[GGA-PBEsol] interstitial H in a stack of monoclinic HfO2(010) between TiN(001) electrodes with 3.7 more O per nm², 2.7 Å inside the electrode from interface 1, 9.4×10¹³ per cm² (remark: one site in one model; only its sign was checked against measurements): change in electron barrier height, ΔΦ_B,n (positive = higher EWF) = -0.02 eV